With HSE06 ΔSCF on r2SCAN+rVV10 geometries, we obtain for a Si atom (bonded to 4 O) of intact adsorbed Si(OEt)4 on Si(100)-p(2×2) (clean, buckled dimers) (adsorbed at an areal density of 0.85/nm²) (remark: its lab check passed, but had no case like this; at best metastable, as a reacted form is lower) a Si 2p3/2 core ionization energy (relative to the vacuum level of the surface with no adsorbate, calibrated using one experimental peak) of 108.43 eV and a Si 2p3/2 BE shift from the substrate signal of 4.14 eV.